{"formula": "an O vacancy in amorphous In-Ga-Zn oxide (In:Ga:Zn = 4:1:1)", "xc": "HSE06 (relaxed in HSE06)", "remark": "a learned potential made the glass; not checked against measurements; the RPA puts such levels lower in energy; leaves out sites that trap nothing; some of its traps are shallow in r2SCAN, and may ionise in a larger cell", "standard deviation of the (+2/0) charge transition level over sites [eV]": 0.32, "SD of the (+2/0) CTL over sites, with any downhill hop taken in both charge states [eV]": 0.31, "σ[ε(+2/0)] over sites, both charges kept on one site [eV]": 0.30}